DFT results

alpha-magnesium hydride | HSE06 hybrid DFT | calculated E_g: 4.86 eV
Sc5NiSn3 (space group #193) | r2SCAN meta-GGA | calculated E_g: 0.00 eV